{"compound": "Hg2AgLu", "space_group": "Fm-3m", "method": "r2SCAN", "D_calc [g/cm³]": 13.49, "crystal binding energy relative to isolated atoms [eV per atom]": 2.33, "density of states at the Fermi level [per eV per atom]": 0.423}
{"compound": "Hf5N6H2", "space_group": "P-3m1", "method": "r2SCAN", "D_calc [g/cm³]": 11.48, "crystal binding energy relative to isolated atoms [eV per atom]": 6.59, "density of states at the Fermi level [per eV per atom]": 0.131}